{"formula": "ordered W0.6Mo0.4", "sg": "#139", "case": "neutral tungsten vacancy (next to 4 Mo and 4 W), supercell of 25 atoms", "xc": "DFT-PBEsol", "avg. 1NN radial relaxation around the defect (+ outward, − inward) [Å]": -0.018, "largest displacement magnitude among host-lattice atoms [Å]": 0.022}
{"formula": "Ga5P2As2Sb", "sg": "#160", "xc": "DFT-PBE", "V/N [Å^3/atom]": 23.7}